DFT results

[PBEsol + Landauer transport] asymmetric 38.8° grain boundary (-8 -11 10)/(16 -5 -2) (Σ95) in fcc Rh (remark: the same calculation in r2SCAN missed its lab check; a lower structure may exist): resistance-area product = 0.450 fΩ m², 1 − T̄ for electrons incident from the (-8 -11 10) grain (T̄ = mean transmission probability) = 49.1 %, 1 − T̄ for electrons incident from the (16 -5 -2) grain (T̄ = mean transmission probability) = 52.1 %, Landauer conductance per unit area = 1.125 ×10¹⁵ S/m²
[r2SCAN] monoclinic hafnium dioxide (P21/c), H_i-F_O complex, charge 0, at a 3-fold site of O, C1 symmetry, atom: the defect's F, with 1 H, 3 Hf and 5 O as neighbours: ωE (stiffest axis, all other atoms clamped) = 454 cm-1, ν̃_E (intermediate-stiffness axis, all other atoms fixed) = 348 cm-1, Einstein-oscillator wavenumber ν̃_E for one atom vibrating along its axis of smallest force constant in an otherwise rigid lattice = 284 cm-1
[r2SCAN] Ru_Mo at the (112)[1-10] symmetric tilt grain boundary in C11b MoSi2, 1 solute atom per 0.82 nm² (remark: not checked against measurements): min E_seg vs. substitutional solute in bulk MoSi2 (E_seg < 0: segregation favored) = -0.44 eV
[transition-state theory on ωB97M(2)//PBE0-D3(BJ)] gas-phase reaction ZnH(NEtMe) → Zn + HNEtMe (remark: not checked against measurements): log10 of the high-pressure-limit rate constant in s⁻¹ at 200 °C = -15.4, log10 of the high-pressure-limit rate constant in s⁻¹ at 300 °C = -10.4, log10 of the high-pressure-limit rate constant in s⁻¹ at 400 °C = -6.8
[r²SCAN+rVV10] polar orthorhombic Hf0.5Zr0.5O2 (space group 29) with cation-site Sb at 6.25% and compensating O vacancies on 1.56% of the O sublattice, σ = 0, one Hf15Zr15Sb2O63 SQS supercell, coherent polarization reversal with polar/spacer layer exchange (remark: another path to the same state is lower): cell volume per cation at the saddle point = 36.34 Å^3, calculated bandgap (at the transition state) = 2.46 eV
[HSE06] Zr6CoAs2 (P-62m), r2SCAN structure: resistivity–mean free path product for transport along a, constant-λ approximation = 43.3 ×10⁻¹⁶ Ω m², c-axis ρ₀λ figure of merit in the constant-mean-free-path approximation = 7.25 ×10⁻¹⁶ Ω m², ratio λ/⟨σ⟩ of mean free path to direction-averaged conductivity (constant λ) = 16.3 ×10⁻¹⁶ Ω m²
[HSE06] wurtzite-phase Al0.75Sc0.25N in which phosphorus occupies 2.08% of the anion positions, zero external stress, random alloy modelled by one Al36Sc12PN47 SQS (remark: this method missed its lab check): calculated bandgap (counting any defect levels) = 4.03 eV
[PBEsol] Ni_6 cluster on the clean distorted cubic TaN(100) surface, unreacted with the surface (remark: the same calculation in r2SCAN+rVV10 missed its lab check; rests on an intact structure that is metastable against reacting with the surface; the heaped form may be barely stable, or a saddle; a soft, vacancy-free slab, unlike the real crystal; the flat form isn't level): energy of the heaped or upright form less the flat-lying form = 0.20 eV
[scalar-relativistic Hartree-Fock] an isolated pair of neutral S and Cl atoms, lowest electronic state found, relative to the separate atoms (remark: not checked against measurements): two-body interaction energy at 1.6 Å separation = 1.835 eV, two-body interaction energy at 1.8 Å separation = -0.745 eV
[RPBE//r²SCAN+rVV10] LaF3(0001), reaction La(HCOO)2* + F* → La vacancy + LaF(HCOO)2(g) at a top La atom (originally bonded to 9 F), 1.33 nm² cell (remark: not checked against measurements): etch product desorption energy = 2.55 eV
[r2SCAN] wurtzite-type GaN with calcium substituted on 25% and tantalum on 12.5% of the cation sites, zero external stress, random alloy modelled by one Ga30Ca12Ta6N48 SQS (remark: not checked against measurements): ε11^S (static, ⊥ c) = 12.04, static dielectric tensor component ε33 at fixed strain = 14.83
[rev-vdW-DF2] dissociation of adsorbed RuH2(PF3)2 into adsorbed RuH2(PF3) and adsorbed PF3 on the Ru/Si-terminated (110) surface of CsCl-type RuSi (remark: the barrier may be too low, as DFT didn't follow the whole path): Ru-P bond length in the transition state (breaking bond) = 2.94 Å, absolute value of the transition-state imaginary frequency, frozen slab = 27 cm-1, transition-state net Bader charge of the adsorbate = -0.51 e, zero-point energy correction to the forward activation energy = 0.02 eV
[optB88-vdW//r²SCAN+rVV10] Ru(0001) at full monolayer H* coverage on fcc sites, reaction aniline → NHPh* + H* (by N-H scission), surface cell area 1.01 nm² (remark: r2SCAN+rVV10 missed its lab check on barriers): barrier height measured from the adsorbed state = 2.04 eV, ETS relative to the separated reactants = 1.23 eV
[r²SCAN+rVV10 on r²SCAN geometries] Ca interstitial in a-SiBCN with 8% H, EF at midgap (remark: not checked against measurements; the glass is a bond-switching model; no lower charge was tried; the guest binds to a flaw of the glass in some cells): energetically favoured charge state = 0.00 e
[r²SCAN+rVV10] polar orthorhombic ZrO2 (space group 29) with cation-site Mg at 3.12% and compensating O vacancies on 1.56% of the O sublattice, (001) film, +2% biaxial strain, Zr31MgO63 SQS cell, single domain, axis 1 = long axis, axis 3 ∥ P (fluorite reference) (remark: not checked against measurements): elastic constant C11 = 244 GPa, elastic constant C22 = 349 GPa, elastic constant C33 = 343 GPa, elastic constant C23 = 106 GPa, elastic constant C13 = 70 GPa, elastic constant C12 = 71 GPa
[r²SCAN-D4//PBE0-D3(BJ)] the gas-phase reaction MgCp(SH) → MgCp + SH (remark: not checked against measurements): bond dissociation energy at 298 K (as an enthalpy) = 346.0 kJ/mol
[r²SCAN+rVV10] SiO2 (amorphous, Si-CH3 coverage 4.1 nm⁻²), etch step (*O)3Si(CH3) + H2O(g) → (*O)3Si(OH) + CH4(g) (H2O replacing CH3), reacting Si initially has nearest neighbors O at 1.61, 1.64 and 1.66 Å and C at 1.84 Å and loses its bond to the one at 1.84 Å, 1.45 nm² cell (remark: one patch of a glass that a learned potential made; one site of one small amorphous model): calculated Eg of the thin slab before reaction, surface states included = 6.14 eV, calculated thin-slab band gap including surface states at the transition state = 5.85 eV
[r²SCAN ΔSCF on HSE06 geometries] amorphous InGaZn4O7 capped with amorphous Al2O3, O atom (bonded to 1 Al at 1.88 Å, 1 Ga at 1.90 Å and 2 Zn at 2.01 to 2.06 Å; 0.2 Å into the amorphous Al2O3 from the interface) in a stack (remark: atoms' shifts narrowly missed their lab check; one small model of the interface; includes this model's interface dipole): EB − ⟨EB⟩ for O 1s (average taken inside the amorphous InGaZn4O7) = 0.92 eV
[transition-state theory on rev-vdW-DF2//r²SCAN+rVV10] Si(100)-2×1 slab with one NH2 on every dimer atom on one side of the row and one H on every dimer atom on the other, reaction N-H* + AlMe2(OiPr) → N-AlMe(OiPr)* + CH4 (first ligand exchange), cell area 1.18 nm² (remark: r2SCAN+rVV10 missed its lab check on barriers): decadic logarithm of the unimolecular rate constant (s⁻¹) for reaction of the adsorbed complex at 100 °C = -0.4, decadic logarithm of the unimolecular rate constant (s⁻¹) for reaction of the adsorbed complex at 200 °C = 2.4, decadic logarithm of the unimolecular rate constant (s⁻¹) for reaction of the adsorbed complex at 300 °C = 4.2, decadic logarithm of the unimolecular rate constant (s⁻¹) for reaction of the adsorbed complex at 400 °C = 5.5
[PBE0-D3(BJ)] gas-phase reaction ZrCp(NMe2)3 + NH3 → ZrCp(NH2)(NMe2)2 + HNMe2: absolute value of the TS imaginary frequency = 1148 cm-1, breaking N-H bond length in the transition state = 1.259 Å, breaking Zr-N bond length in the transition state = 2.364 Å, forming N-H bond length in the transition state = 1.310 Å, forming Zr-N bond length in the transition state = 2.369 Å
[r2SCAN] amorphous InGaZnO_x (In/Ga/Zn molar ratio 2/2/1), O atom (bonded to 2 In and 1 Ga; 2.74 Å from the defect) at interstitial H (charge +1; as a hydroxyl; nearest metals Ga at 2.3 Å, Ga at 2.3 Å, Zn at 2.4 Å, Zn at 2.5 Å and In at 2.6 Å) (remark: such values missed their lab check; a learned potential made the glass; includes a lasting rearrangement of the glass): ¹⁷O NMR quadrupolar coupling parameter C_Q = 4.63 MHz, quadrupolar asymmetry = 0.16
[HSE06 on r²SCAN geometries] carbon (Fd-3m), cleavage on the (100) plane, cut across the 0.89 Å interlayer gap (remark: not checked against measurements; may be of another magnetic state): relaxed W_sep (1×1 cell, total for the two surfaces) = 19.24 J/m^2
[r²SCAN-D4//ωB97X-D3(BJ)] the gas-phase dissociative electron attachment e⁻ + MoO2(OH) → MoO2⁻ + OH (remark: not checked against measurements): minimum energy thermochemically required for the reaction at 0 K = 2.89 eV
[LAK on r²SCAN geometries] InAs:Se (F-43m, N_Se = 6.6×10²⁰ cm⁻³, 3.7% of As sites), non-SOC calculation, ordered array of charge-neutral dopants, undoped r2SCAN+rVV10 cell parameters (remark: the same calculation in HSE06 missed its lab check): calculated ΔEg (undoped host, same electron density, jellium background) = -0.008 eV
[r²SCAN-D4//ωB97X-D3(BJ)] the gas-phase dissociative electron attachment e⁻ + InH2(NH2) → InH(NH2) + H⁻ (remark: not checked against measurements): minimum energy thermochemically required for the reaction at 0 K = 2.26 eV
[HSE06 on r²SCAN geometries] amorphous In-Zn oxide (In:Zn = 5:1), In atom (bonded to 6 O; 3.91 Å from the defect) (the lower in coupling of 2 such) at an O vacancy holding two H (charge 0; as two H on metals; the missing O was bonded to 4 In and 1 Zn; nearest metals Zn at 1.7 Å, In at 2.4 Å, In at 2.6 Å, In at 2.7 Å and In at 2.7 Å) (remark: such values missed their lab check, which had only other elements; a learned potential made the glass): nuclear quadrupole interaction constant C_Q(¹¹⁵In) = -249 MHz
[r²SCAN+rVV10] P substitutional at the S site of freestanding single-layer 1T-SnS2 (remark: such values missed their lab check): transition level ε(+/2+) measured from the VBM = -0.33 eV, transition level ε(+/2+) measured down from the CBM = 2.29 eV, vacuum-referenced (+2/+1) charge transition level = -7.45 eV, transition level ε(-/+) measured from the VBM = 0.91 eV, transition level ε(-/+) measured down from the CBM = 1.04 eV, vacuum-referenced (+1/-1) charge transition level = -6.20 eV
[r²SCAN-D4//ωB97X-D3(BJ)] gas-phase abstraction Ru(cymene)(tmm) + OH → Ru(cyclo[C(C(CH3)2)CHCHC(CH3)CHCH])(tmm) + H2O, cymene: p-cymene, tmm: trimethylenemethane (remark: the same calculation in ωB97M-V missed its lab check on activation energies): enthalpy barrier at 298 K with respect to the free reactants on the doublet potential energy surface = -66.3 kJ/mol
[ωB97X-D3(BJ)] gaseous SeO(OH)2⁺, doublet, cation of: dihydroxooxoselenium: shortest central atom–ligand distance d(Se–O) = 1.690 Å, maximum centre-to-ligand Se–O distance = 1.717 Å, minimum O-Se-O angle = 96 deg, maximum bond angle θ(O-Se-O) = 105 deg
[r2SCAN] regular gallium-oxygen bond near the interface of amorphous Al2O3 on amorphous InGa3Zn2O8, 1.3 Å into the amorphous Al2O3 from interface 1, total charge 0, reaction: among the atoms of Ga-O + H2, a step that breaks H-H and forms O-H and Al-H (remark: one path at one site in one model; a more direct path may be much lower; a higher saddle may be missing; not checked against measurements): ETS − EIS = 1.51 eV, barrier height for the reverse reaction = 0.57 eV
[optB88-vdW//rev-vdW-DF2] reaction CH2C(C)CH2* → CH2C(C)CH* + H* on Al-terminated RuAl(100) precovered with 1.9 tmm per nm², 1.07 nm² cell, tmm: trimethylenemethane (remark: the same calculation in rev-vdW-DF2 missed its lab check on clean surfaces' barriers): transition-state energy relative to the adsorbed reactant = 1.88 eV, reverse barrier height, Eb,rev, from products at infinite separation on the surface = 0.53 eV, transition-state destabilization relative to the clean surface, both energies referenced to the gas (positive = less stable) = 0.00 eV
[r²SCAN+rVV10] polar orthorhombic Hf0.5Zr0.5O2 (space group 29) with cation-site La at 6.25% and compensating O vacancies on 1.56% of the O sublattice, (001)-oriented film at +3% biaxial strain, single Hf15Zr15La2O63 special quasirandom structure, lowest unconstrained polarization-switching path found for 32 formula units (remark: not checked against measurements): energy barrier to polarisation reversal, ΔEb = 40.7 meV per formula unit